I4mm BaSrTi2O6(100) [perovskite (110)] on Pm-3m BaSnO3(110), fit 2
functional: r2SCAN+rVV10
work of separation: 3.03 J/m²
shortest distance across: 2.03 Å
interface dipole: -0.377 eV